## Hf<sub>2</sub>SnSe<sub>6</sub>, neutral Se-on-Sn antisite (Se<sub>Sn</sub>) in a sheet, periodic cell with 36 atoms
hybrid DFT (HSE06) results
separation of the outermost nuclei along the surface normal: 3.132 Å
average outward displacement of the defect's nearest neighbors: -0.081 Å
largest host-atom relaxation distance: 0.081 Å

## ZnIr2Sn2 in P-3m1, (10-11) surface, 12.4 Å film
r²SCAN+rVV10 results
E<sub>surf</sub>: 1.40 J m-2

## Mg<sub>2</sub>CdZnO<sub>4</sub> in P4/mmm, neutral missing Mg atom (V<sub>Mg</sub>) (site 2 of 2), periodic cell with 32 atoms
r²SCAN+rVV10 results
remark: doubtful: the moment doesn't fit the electron count, so bands are partly filled on this k-mesh
net magnetic moment of the simulation cell (spin only): 1.498 Bohr magnetons
maximum local spin moment: 0.147 Bohr magnetons

## ZrRhAg<sub>2</sub> (100) surface in I4/mmm, d<sub>slab</sub> = 3.8 Å
HSEsol results
density of states within about 0.2 eV of the Fermi energy: 0.511 states/eV per atom

## Ag4HgGe2S7 in Cc, Si substituting for Ge (site 1 of 2), 1 in 4
DFT (LDA) results
ΔE<sub>sub</sub>: -0.93 eV

## NiCu in I41/amd
DFT (r2SCAN) results
ΔH<sub>f</sub>: 0.07 eV per atom

## GdP<sub>5</sub> in P2<sub>1</sub>/m
DFT (r2SCAN) results
maximum local spin moment: 7.066 Bohr magnetons

## NiAl<sub>5</sub> (11-20) surface in P-3m1, d<sub>slab</sub> = 5.6 Å
hybrid DFT (HSE06) results
remark: doubtful: it includes the strain energy of another functional's geometry
E<sub>surf</sub>: 1.19 J m-2

## NiAl in I4<sub>1</sub>/amd
optB86b-vdW results
density of states within about 0.4 eV of the Fermi energy: 0.275 states/eV per atom

## AgAuS in P2<sub>1</sub>/m, neutral missing S atom (V<sub>S</sub>), 36 atoms per supercell, pure elements as reference
HSE06+D3(BJ) results
remark: doubtful: it includes the strain energy of another functional's geometry
formation energy: 2.82 eV

## Ba<sub>2</sub>PtAl<sub>2</sub> (11-20) surface in R-3m, d<sub>slab</sub> = 4.3 Å
DFT-PBEsol results
density of states within about 0.2 eV of the Fermi energy: 1.185 states/eV per atom

## ordered ZrIn<sub>0.5</sub>Al<sub>0.5</sub> in Pmmm
DFT-PBEsol results
wavenumber of the lowest-lying optical phonon at the Brillouin zone centre (negative if imaginary): 102.2 cm⁻¹